With DFT-HSE06, we obtain for cobalt at an interstitial site (Co$_\text{i}$) in silicon (Si) (charge 0, spin 1/2, about D3d symmetry, nucleus: Co with 6 Si at 2.33 Å, part of the defect and with the most spin) (remark: transition-metal guests' couplings missed their lab check; not HSE06's ground state; the orbital term is left out, and may be large) a ⁵⁹Co principal hyperfine coupling constant (smallest in magnitude) of -26.0 MHz, an intermediate-magnitude principal value of the ⁵⁹Co hyperfine tensor of -26.0 MHz, a cobalt-59 hyperfine interaction tensor eigenvalue of greatest magnitude of 368 MHz and a core-polarisation part of A$_{iso}$(⁵⁹Co) of -281 MHz.
With DFT-HSE06, we obtain for interstitial Co in diamond-cubic Ge in Fd-3m (at the measured lattice, charge +1, spin 1, about Td symmetry, nucleus: Co with 10 Ge at 2.52 to 2.85 Å, part of the defect and with the most spin) (remark: transition-metal guests' couplings missed their lab check; the orbital term is left out, and may be large) a ⁵⁹Co principal hyperfine coupling constant (smallest in magnitude) of -117 MHz, an intermediate-magnitude principal value of the ⁵⁹Co hyperfine tensor of -117 MHz, a cobalt-59 hyperfine interaction tensor eigenvalue of greatest magnitude of -117 MHz and a core-polarisation part of A$_{iso}$(⁵⁹Co) of -236 MHz.